DFT results

Formula  Case  Theory  Result
aqueous species In(C₂H₃N₃)₂(H₂O)₄³⁺  octahedral, singlet, ligand bound by 2 ring N, protonated at ring N ×2; ligand, in any protonation state: 1,2,4-triazole  ωB97M-V/SMD//B3LYP-D4 with no outer waters  Wiberg bond order from In to the ligand's ring N 0.41; Wiberg bond order from In to water 0.30
aqueous [In(C3H4N2)2(H2O)4]³⁺  octahedral, singlet, ligand bound by 2 ring N, protonated at ring N ×2; ligand, in any protonation state: imidazole  ωB97M-V/SMD//B3LYP-D4 with no outer waters  Wiberg bond order from In to the ligand's ring N 0.45; lowest Wiberg bond order from In to water 0.28; highest Wiberg bond order from In to water 0.29
[In(C₇H₆N₂)(OH)(H₂O)₄]²⁺ dissolved in water  octahedral, singlet, ligand bound by 1 ring N, protonated at ring N; ligand, in any protonation state: benzimidazole  ωB97M-V/SMD//B3LYP-D4 with no outer waters  Wiberg bond order from In to the ligand's ring N 0.43; Wiberg bond order from In to hydroxide 0.61; lowest Wiberg bond order from In to water 0.26; highest Wiberg bond order from In to water 0.27